r2SCAN+U run on Sr9Ni7O21 in R-3c finished: bulk elastic modulus = 117 GPa
DFT-PBEsol run on monoclinic Sr4Pt5Cd in C2/m finished: bulk elastic modulus = 84 GPa
DFT-r2SCAN run on monoclinic Th6AsS4 in C2/m finished: bulk elastic modulus = 103 GPa
DFT-r2SCAN run on monoclinic SiO2 (silicon dioxide) in Pm finished: bulk elastic modulus = 24 GPa; vs experiment: SiO2 (amorphous): bulk modulus 36 GPa
DFT-r2SCAN run on TaCoGe in F-43m finished: bulk elastic modulus = 206 GPa
DFT-r2SCAN run on tetragonal GeSi2 in P4_2/ncm finished: bulk elastic modulus = 85 GPa
DFT-r2SCAN run on rhombohedral VOF3 (vanadium(V) oxyfluoride) in R-3 finished: bulk elastic modulus = 9 GPa
r2SCAN+rVV10 run on monoclinic TeS4O14 in P2_1/c finished: bulk elastic modulus = 21 GPa
DFT-r2SCAN run on monoclinic Na4MoO5 in P2_1/c finished: bulk elastic modulus = 61 GPa
DFT-r2SCAN run on tetragonal Sr7Ru3O13 in P4/mmm finished: bulk elastic modulus = 140 GPa
DFT-PBEsol run on hexagonal NbC8 in P6/mmm finished: bulk elastic modulus = 243 GPa
DFT-r2SCAN run on orthorhombic CoNi2Ga2Ge in Cmmm finished: bulk elastic modulus = 156 GPa
r2SCAN+U run on rhombohedral SrBiFeTiO6 in R3 finished: bulk elastic modulus = 139 GPa
DFT-r2SCAN run on tetragonal Mn4Ni2Al3 in I4/mmm finished: bulk elastic modulus = 90 GPa
DFT-r2SCAN run on PdGe2O6 in P-31m finished: bulk elastic modulus = 227 GPa
DFT-r2SCAN run on Ta5Ir3O in P63/mcm finished: bulk elastic modulus = 286 GPa